Calculated properties

formula, space group, system, method, result
In2BiLaO6, "R32, rhombohedral", -, PBE+D4, mean electron effective mass 0.65 m_e
SnAl2BaO6, "R32, rhombohedral", -, PBEsol, formation energy -2.44 eV/atom
Ni6BSi2, P-62m, -1.6% uniaxial strain along [0001], PBEsol, mean transverse strain 0.628 %
Pb3HfTi2O9, P4mm, -, PBEsol, formation energy -2.42 eV/atom